First-principles data

| crystal | space group | functional | superconducting temperature by anisotropic Eliashberg theory [K] |
|---|---|---|---|
| Fe1 Si1 Y1 | P4/nmm, no. 129 | anisotropic Eliashberg theory in PBEsol | 0.5 |